Simulation summary

orthorhombic LaLuO₃(001) surface, slab thickness = 11.6 Å
functional: GGA-PBE
surface energy: 1.11 J/m²

Cu2Al3 (P-3m1), (0001) surface, 5.0 Å film
functional: GGA-PBEsol
work function: 4.27 eV

fcc Co(111) surface, slab thickness = 12.2 Å
functional: revPBE
net magnetic moment: 1.72 μB per atom

cubic Ge₃N₄ (I4̄3d)
functional: GGA-PBEsol
calculated widest gap near the Fermi level: 1.770 eV
calculated gap between filled and empty levels: 1.770 eV